Simulation summary

Compound & Symmetry & Theory & DOS(E_F) [per eV per atom] \\
\hline
HfCrCuS4 & P21/m, #11 & r²SCAN & 0.24 \\
Au2Ag9Ba3 & Immm, #71 & r²SCAN & 0.32 \\
Pd4La3P4 & Immm, #71 & r²SCAN & 0.34 \\
Zn5Pt4Sr2 & Fmmm, #69 & r²SCAN & 0.22 \\
RhNb14Ta & P4/mmm, #123 & r²SCAN & 1.05 \\
phosphorus & Imma, #74 & r²SCAN & 0.071 \\
InZnHf2 & P4/mmm, #123 & r²SCAN & 0.69 \\
AuFeCl5 & P-1, #2 & r²SCAN+U+rVV10 & 0.041 \\
InRh4Zr3 & Pmma, #51 & r²SCAN & 0.67 \\
PbBa3I2 & C2/c, #15 & r²SCAN+rVV10 & 0.062 \\
PdCr3N & P-4m2, #115 & r²SCAN & 0.58 \\
Rh3Ni2Ca2B4 & Fmmm, #69 & r²SCAN & 0.33 \\
InSr2As2 & Cmc21, #36 & r²SCAN+rVV10 & 0.25 \\
SnGaIrSr & R3m, #160 & r²SCAN & 0.63 \\
Pt2AgSi4 & R-3m & r²SCAN & 0.28 \\
ScCu4Ag & F-43m & r²SCAN & 0.59 \\
VTi & P4/nmm, #129 & r²SCAN & 1.49 \\
MgHfPd3 & Cm & r²SCAN & 0.49 \\
Ga5IrTi6 & Immm, #71 & r²SCAN & 0.65 \\
Cr3Mo2V4 & P-3m1, #164 & r²SCAN & 0.75 \\
MoZr6Te2 & P-62m, #189 & r²SCAN & 0.84 \\
Rh6La4O19 & I23, #197 & r²SCAN & 0.28 \\
TiVP2 & P-3m1 & r²SCAN & 0.55 \\
Cr8Mn3AgS16 & R3m, #160 & r²SCAN & 0.26 \\
GdV6Sn6 & P6/mmm & r²SCAN & 0.45 \\
Al2Pd2Sr & P4/nmm, #129 & r²SCAN & 0.49 \\
In3Rh4Nb & I4/mmm, #139 & r²SCAN & 0.21 \\
Y6GeAs2S3 & C2/m, #12 & r²SCAN & 0.25 \\
GaZr2C & R-3m, #166 & r²SCAN & 0.31 \\
RuYLa2Ca & P4/mmm, #123 & r²SCAN & 0.95 \\
Bi5La8Se & I-4, #82 & r²SCAN+rVV10 & 0.96 \\
RhNb3C & Cmcm, #63 & r²SCAN & 0.74 \\